Computed values

| compound | symmetry | system | method | remark | result |
|---|---|---|---|---|---|
| rhombohedral InNbCGe | R3m | - | PET-MAD-S 1.6 (machine-learned potential) | doubtful: it relaxed to a cell whose proportions differ from the given one's by over 8% | lowest optical phonon at the zone centre (negative if imaginary) 36.32 cm⁻¹ |
| monoclinic Sn2Pt2S7Se | Cm | - | PBE+D3(BJ) | - | electron effective mass 0.45 electron masses |
| 1T-chromium diselenide | - | (0001) in-plane biaxial strain of -3% | rev-vdW-DF2 | - | magnetic moment 0.72 μB per atom |
| trigonal Hf3SiNb2N6 | P-3m1 | +0.5% uniaxial deformation along [11-20] | GGA-PBEsol | - | volume 10.5 Å³ per atom |